Crystal  System  Method  Remark  Result
cleavage of the Si–Si bond in the Si cluster model Si(SiH3)(OH)2-SiH3 by aqueous HF2⁻  associative attack at 1 molar etchant, with 3 more water molecules included explicitly  r²SCAN-D4/SMD//B3LYP-D4  this method missed its lab check  free energy of activation ΔG_act (25 °C, max. rise from reactants or any prior minimum) 43.9 kJ mol⁻¹; log10 of the Eyring rate constant per bond (s⁻¹) at 25 °C and 1 M etchant 5.1
Ti-O bond-breaking step in wet etching of TiO2 (modeled by the Ti(OH)3-OTi(OH)3 cluster) by liquid water  3 extra explicit H2O, pure water, hydrolysis reaction  ωB97M-V/SMD//B3LYP-D4  this method missed its lab check; the metal has fewer neighbors than in many solids, so may react far more easily than its film; the metal may hold too few waters; ωB97M-V's barriers on metals are below measured ones; forms with a further bridge, which can be much lower, were left out  free energy of activation ΔG_act (25 °C, max. rise from reactants or any prior minimum) 46.4 kJ mol⁻¹; decadic logarithm of the Eyring–Polanyi rate per bond in s⁻¹ at 25 °C in neat water 4.7
the aqueous cleavage of the Si-O bond of Si(OSiH3)(OH)F-OSiH3 (a cluster model of SiO2) by water  3 further explicit waters, in pure water, associative path  PBE0-D3(BJ)/SMD//B3LYP-D4  this method missed its lab check  free energy of activation ΔG_act (25 °C, max. rise from reactants or any prior minimum) 55.7 kJ mol⁻¹; decadic logarithm of the Eyring–Polanyi rate per bond in s⁻¹ at 25 °C in neat water 3.0
the aqueous cleavage of the Ge-Si bond of Ge(OSiH3)3-SiH3 (a cluster model of SiGe under its native oxide) by OH⁻  3 further explicit waters, etchant at 1 mol/L, associative path  ωB97M-V/C-PCM//B3LYP-D4  this method missed its lab check; ωB97M-V's barriers for Ge and SiGe are far above those from measured etch rates  free energy of activation ΔG_act (25 °C, max. rise from reactants or any prior minimum) 101.6 kJ mol⁻¹; log10 of the Eyring rate constant per bond (s⁻¹) at 25 °C and 1 M etchant -5.0
aqueous-phase scission of the germanium–tin bond in GeF3-SnH3 (a molecular model for GeSn) by HF  associative attack at 1 molar etchant, with 3 more water molecules included explicitly  ωB97M-V/SMD//B3LYP-D4  this method missed its lab check  free energy of activation ΔG_act (25 °C, max. rise from reactants or any prior minimum) 187.6 kJ mol⁻¹; log10 of the Eyring rate constant per bond (s⁻¹) at 25 °C and 1 M etchant -20.1; base-10 logarithm of the second-order rate constant per bond in L/(mol·s) from the Eyring equation at 25 °C and infinite dilution -20.1
Ge-H bond cleavage in GeH(SiH3)(OH)-H (SiGe cluster model) by aqueous HF  associative attack at 1 molar etchant, with 3 more water molecules included explicitly  LC-ωPBE-D3(BJ)/SMD//B3LYP-D4  this method missed its lab check; ωB97M-V's barriers for Ge and SiGe are far above those from measured etch rates  free energy of activation ΔG_act (25 °C, max. rise from reactants or any prior minimum) 130.8 kJ mol⁻¹; log10 of the Eyring rate constant per bond (s⁻¹) at 25 °C and 1 M etchant -10.1
reaction of HF2⁻(aq) with the low-k SiOCH model cluster Si(CH3)2F-OSiH3 that cleaves the Si–O bond  associative attack at 1 molar etchant, with 3 more water molecules included explicitly  LC-ωPBE-D3(BJ)/SMD//B3LYP-D4  this method missed its lab check  free energy of activation ΔG_act (25 °C, max. rise from reactants or any prior minimum) 66.9 kJ mol⁻¹; log10 of the Eyring rate constant per bond (s⁻¹) at 25 °C and 1 M etchant 1.1
HF attack on the [BF3-OH]⁻ ion in water with cleavage of its B-O bond  1 M etchant, +3 explicit H2O, direct reaction, no adduct formed  DLPNO-CCSD(T)/CBS//B3LYP-D4 plus ωB97M-V/SMD solvation  this method missed its lab check  free energy of activation ΔG_act (25 °C, max. rise from reactants or any prior minimum) 107.0 kJ mol⁻¹; log10 of the Eyring rate constant per bond (s⁻¹) at 25 °C and 1 M etchant -5.9
aqueous Si-Ge oxidation by CH3CO3H (SiGe cluster model: SiH3-GeH3)  concerted oxidation with 3 additional explicit waters, etchant concentration 1 mol L⁻¹  ωB97M-V/SMD//B3LYP-D4  this method missed its lab check; ωB97M-V's barriers for Ge and SiGe are far above those from measured etch rates  free energy of activation ΔG_act (25 °C, max. rise from reactants or any prior minimum) 114.9 kJ mol⁻¹; log10 of the Eyring rate constant per bond (s⁻¹) at 25 °C and 1 M etchant -7.3; base-10 logarithm of the second-order rate constant per bond in L/(mol·s) from the Eyring equation at 25 °C and infinite dilution -7.3
cleavage of the In–O bond by aqueous HF2⁻ in the InF2(H2O)-OIn(OH)2(H2O) cluster model of In2O3  3 additional explicit water molecules, 1 M etchant, pathway in which the metal first binds the incoming group  PBE0-D3(BJ)/SMD//B3LYP-D4  this method missed its lab check; the metal has fewer neighbors than in many solids, so may react far more easily than its film; the metal may hold too few waters; ωB97M-V's barriers on metals are below measured ones; forms with a further bridge, which can be much lower, were left out  free energy of activation ΔG_act (25 °C, max. rise from reactants or any prior minimum) 44.9 kJ mol⁻¹; log10 of the Eyring rate constant per bond (s⁻¹) at 25 °C and 1 M etchant 4.9
aqueous oxidation of the Si-Si bond of SiH2(OH)-SiH2BH3⁻ (a cluster model of boron-doped silicon) by peracetic acid  reactants plus 3 explicit H2O, etchant conc. 1 M, multistep oxidative route  ωB97M-V/SMD//B3LYP-D4  this method missed its lab check  free energy of activation ΔG_act (25 °C, max. rise from reactants or any prior minimum) 96.5 kJ mol⁻¹; log10 of the Eyring rate constant per bond (s⁻¹) at 25 °C and 1 M etchant -4.1; base-10 logarithm of the second-order rate constant per bond in L/(mol·s) from the Eyring equation at 25 °C and infinite dilution -4.1
reaction in water in which HF, acting with H3PO4, cleaves the Si–O bond of a SiF3-OSi(OH)3 cluster used to model SiO2  reactants plus 3 explicit H2O, preformed etchant complex conc. 1 M, associative mechanism  ωB97M-V/C-PCM//B3LYP-D4  this method missed its lab check  free energy of activation ΔG_act (25 °C, max. rise from reactants or any prior minimum) 49.7 kJ mol⁻¹; lg(k/s⁻¹) per bond from Eyring theory at 25 °C and c(preassociated etchant) = 1 mol/L 4.1
aqueous-phase scission of the germanium–oxygen bond in Ge(OH)3-OGeH3 (a molecular model for GeO2) by HCl  reactants plus 3 explicit H2O, preformed etchant complex conc. 1 M, associative mechanism  r²SCAN-D4/SMD//B3LYP-D4  this method missed its lab check  free energy of activation ΔG_act (25 °C, max. rise from reactants or any prior minimum) 31.5 kJ mol⁻¹; lg(k/s⁻¹) per bond from Eyring theory at 25 °C and c(preassociated etchant) = 1 mol/L 7.3
aqueous cleavage of the Zn-O bond of Zn(OH)(H2O)2-OSn(OH)3 (a cluster model of an oxide of In, Ga, Zn or Sn, such as IGZO or ITO) by F⁻  3 additional explicit water molecules, 1 M etchant, pathway in which the metal first binds the incoming group  r²SCAN-D4/SMD//B3LYP-D4  this method missed its lab check; the metal has fewer neighbors than in many solids, so may react far more easily than its film; the metal may hold too few waters; ωB97M-V's barriers on metals are below measured ones; forms with a further bridge, which can be much lower, were left out  free energy of activation ΔG_act (25 °C, max. rise from reactants or any prior minimum) 35.5 kJ mol⁻¹; log10 of the Eyring rate constant per bond (s⁻¹) at 25 °C and 1 M etchant 6.6
Ge-Ge bond cleavage by HF in the germanium cluster model Ge(GeH3)(OH)2-GeH3 in water  3 additional explicit waters, etchant concentration 1 mol/L, direct mechanism with no adduct formation, alternative to the lowest-energy path located  r²SCAN-D4/SMD//B3LYP-D4  this method missed its lab check; ωB97M-V's barriers for Ge and SiGe are far above those from measured etch rates  free energy of activation ΔG_act (25 °C, max. rise from reactants or any prior minimum) 127.8 kJ mol⁻¹
cleavage of the Si–Ge bond by aqueous HF2⁻ in the Si(GeH3)F2-GeH3 cluster model of SiGe  3 additional explicit waters, etchant concentration 1 mol/L, associative mechanism, alternative to the lowest-energy path located  PBE0-D3(BJ)/SMD//B3LYP-D4  this method missed its lab check; ωB97M-V's barriers for Ge and SiGe are far above those from measured etch rates  free energy of activation ΔG_act (25 °C, max. rise from reactants or any prior minimum) 48.1 kJ mol⁻¹